First-principles data

Within PBEsol on HSE06 geometries, N on O's site next to Sc on Hf's site in HfO2 in Pca21 (charge +1, spin 1/2, on the O site with 3 Hf at a mean 2.10 Å, about C1 symmetry, nucleus: Hf with 6 O at 2.04 to 2.21 Å and 1 N at 2.19 Å, 2.19 Å from the atom with the most spin) (remark: the electron may be partly the host's own; the isotropic part lacks core polarization) is found to have a ¹⁷⁷Hf isotropic hyperfine parameter a_iso of -13.3 MHz and an axial part (A∥ − A_iso)/2 of the ¹⁷⁷Hf hyperfine tensor of -0.17 MHz.